At the r2SCAN+U level, the YMoO4 (010) surface in C2/c (2 O termination above Y) shows a Δz of surface O (positive away from the slab center) of -0.01 angstrom.

At the r2SCAN+rVV10 level, the Sr2SiTe2S2 (10-1) surface in P21/m (Sr termination above Te) shows a Δz of surface Sr (positive away from the slab center) of -0.29 angstrom.

According to r2SCAN, the (001) surface of Cs2Al2O(PO4)2 in P-1 (ending in O over Cs) has a Δz of surface O (positive away from the slab center) of -0.04 angstrom.

At the r2SCAN level, the (101) face of CaB2O4(I) (half a plane of O termination above BO, O, BO, 2 Ca, BO, O, BO and 2 O) shows a Δz of surface O (positive away from the slab center) of -0.42 angstrom.

At the r2SCAN level, the SrCu2(SeO3)2Cl2 (101) surface in P21 (Cl termination above CuCl, SeO and SrO) shows a Δz of surface Cl (positive away from the slab center) of -0.05 angstrom.

At the r2SCAN level, the CaCu2O3 (001) surface in Pmmn (Ca termination above O) (remark: The ionisation energy lies outside the usual range, so it may be wrong) shows a Δz of surface Ca (positive away from the slab center) of -0.23 angstrom.

At the r2SCAN level, the Ba4LaO5 (130) surface in I4 (O termination above Ba4LaO3) shows a Δz of surface O (positive away from the slab center) of -0.39 angstrom.

According to r2SCAN, the (100) surface of CuNb2O6 in Pbcn (ending in half a plane of Cu over O) has a Δz of surface Cu (positive away from the slab center) of -0.81 angstrom.

According to r2SCAN, the RuRhZnSn (100) surface in F-43m (half a plane of ZnSn termination above RuRh) has a Δz of surface Sn (positive away from the slab center) of -0.16 angstrom and a Δz of surface Zn (positive away from the slab center) of -0.23 angstrom.

According to r2SCAN, the (110) surface of Co2FeGa in Fm-3m (ending in Co2FeGa over Co2FeGa) has a Δz of surface Fe (positive away from the slab center) of -0.09 angstrom, a Δz of surface Co (positive away from the slab center) of 0.00 angstrom and a Δz of surface Ga (positive away from the slab center) of 0.10 angstrom.

At the r2SCAN level, the antiperovskite Fe3PtN (110) surface (half a plane of Fe termination above FePtN) shows a Δz of surface Fe (positive away from the slab center) of -0.35 angstrom.

At the r2SCAN+U level, the 2H-BaMnO3 (11-20) surface in P63/mmc (O termination above BaMnO) shows a Δz of surface O (positive away from the slab center) of -0.16 angstrom.

At the r2SCAN+rVV10 level, the Ba2SiSe4 (001) surface in P21/m (Ba termination above Se) shows a Δz of surface Ba (positive away from the slab center) of -0.40 angstrom.

According to r2SCAN, the MAB phase Mn2AlB2 (001) surface in Cmmm (half a plane of AlB2 termination above 2 Mn) has a Δz of surface Al (positive away from the slab center) of -0.02 angstrom and a Δz of surface B (positive away from the slab center) of 0.02 angstrom.

According to r2SCAN, the (100) surface of V5S4 in I4/m (ending in S over V) has a Δz of surface S (positive away from the slab center) of 0.10 angstrom.

According to r2SCAN, the Y3Cu3Sb4 (100) surface in I-43d (half a plane of Y2Cu2 termination above 2 Sb) has a Δz of surface Y (positive away from the slab center) of -0.32 angstrom and a Δz of surface Cu (positive away from the slab center) of -0.36 angstrom.

According to r2SCAN, the CrP2 (20-1) surface in C2/m (P termination above P and Cr) has a Δz of surface P (positive away from the slab center) of 0.03 angstrom.

At the r2SCAN level, the (013) surface of La3CuO2S3 in Pnma (ending in O over CuO) shows a Δz of surface O (positive away from the slab center) of -0.09 angstrom.

At the r2SCAN level, the α-TiPt (001) surface (Ti termination above Pt) shows a Δz of surface Ti (positive away from the slab center) of -0.10 angstrom.

At the r2SCAN+U level, the Cs2Ni(NO3)4 (001) surface in P-1 (CsO termination above O) shows a Δz of surface Cs (positive away from the slab center) of -0.16 angstrom and a Δz of surface O (positive away from the slab center) of -0.07 angstrom.

According to r2SCAN, the Ba6Ga5O (0001) surface in R-3c (half a plane of O termination above Ga) has a Δz of surface O (positive away from the slab center) of -0.66 angstrom.

At the r2SCAN level, the PdGa5 (110) surface in I4/mcm (half a plane of Ga termination above Ga) shows a Δz of surface Ga (positive away from the slab center) of -0.34 angstrom.

At the r2SCAN+rVV10 level, the BiSiTe3 (10-13) surface in P-31m (Te termination above Te, half a plane of Si2Te2, Bi, Te and Te) shows a Δz of surface Te (positive away from the slab center) of -0.07 angstrom.

According to r2SCAN+rVV10, the Hf2AsSe2 (0001) surface in R-3m (Se termination above Hf) has a Δz of surface Se (positive away from the slab center) of 0.01 angstrom.

According to r2SCAN, the (102) surface of DyAsTe in Pnma (ending in As over Te) has a Δz of surface As (positive away from the slab center) of 0.08 angstrom.

At the r2SCAN+rVV10 level, the LiBa2N (101) surface in P42/nmc (Li termination above 2 Ba) shows a Δz of surface Li (positive away from the slab center) of 0.19 angstrom.

According to r2SCAN+rVV10, the (001) surface of Zn2SnSe4 in I-42m (ending in half a plane of Sn over 2 Se) has a Δz of surface Sn (positive away from the slab center) of -0.22 angstrom.

At the r2SCAN+rVV10 level, the B1 NaBr (110) surface (NaBr termination above NaBr) shows a Δz of surface Na (positive away from the slab center) of -0.17 angstrom and a Δz of surface Br (positive away from the slab center) of 0.04 angstrom.